Calculated properties

Within r2SCAN+rVV10, Ta2CSe2 (P-3m1, no. 164) is found to have a partial DOS of Ta 5d states at EF per eV and Ta atom of 0.26, a partial DOS of C 2p states at EF per eV and C atom of 0.049 and a partial DOS of Se 4p states at EF per eV and Se atom of 0.12.